Simulation summary

Sn2PbSi5 (Cmm2)
functional: GFN1-xTB (tight binding)
remark: without LO-TO splitting
highest Γ-point phonon frequency: 438 1/cm

tetragonal CaCuNiP2 (I-4m2)
functional: MACE-MPA-0 (machine-learned potential)
remark: without LO-TO splitting
highest Γ-point phonon frequency: 314 1/cm